| formula | case | theory | remark | initial-state O 1s core-level binding energy shift relative to the O average in the defect-free film [eV] | initial-state O 1s core-level binding energy shift relative to the same atom in the defect-free structure [eV] |
|---|---|---|---|---|---|
| amorphous InGaZnO4 cooled from the melt at 270 K/ps | O atom (bonded to 2 In and 1 Zn; 3.91 Å from the defect) at interstitial H (charge -1; as a hydroxyl; nearest metals Zn at 2.4 Å, Zn at 2.5 Å, In at 2.7 Å, In at 2.8 Å and Ga at 3.2 Å) | DFT (r2SCAN) | not checked against measurements; a learned potential made the glass; metals trap two of the electrons, and in HSE06 such forms are almost never as stable as charge +1; without the cell's charged background, about 0.2 eV higher per unit of positive charge; with the core hole its sign may differ | -0.23 | -0.04 |